Calculated properties

Within TASK, the V(C)⁰ defect in Ca₂NiC₂ [P-3m1] (cell size N_atoms = 30) is found to have an electronic density of states near the Fermi level (within about 0.4 eV) of 0.466 states/eV per atom.
Within HSE12, the (111) surface of L12 ZrPt3 [Pm-3m] (6.9 Å film) (remark: doubtful: it includes the strain energy of another functional's geometry) is found to have a γ_surf of 2.08 J m-2.